DFT results

PBEsol ΔSCF on r2SCAN+rVV10 geometries run on hydroxylated monoclinic ZrO2(-111), with 4.5 bridging OH per nm², surface Zr atom (bonded to 6 O, and to C of the adsorbate; 1.2 Å below the adsorbate-free surface's top heavy atom) beside the adsorbed product of the step O-Zr(NMe2)3* → O-Zr(NMe2)(NMeCH2)* + HNMe2 (earlier: Zr(NMe2)4 binds at O-H and loses NMe2 as HNMe2), coverage 0.75 per nm² (remark: its lab check passed, but had no case like this; its calibration, in a metal, may not carry over; the product may have lower forms; less sure for a transition metal in a compound) finished: binding energy Eb of the zirconium 3d5/2 level with respect to the vacuum level of the surface without adsorbates (calibrated to one measured line) = 185.76 eV